Simulation summary

r²SCAN+rVV10 run on Pnma YAlO3(001) on P-31m SrSb2O6(10-11) finished: work of separation = 1.19 J/m², shortest distance across = 1.90 Å, interface dipole = 0.13 eV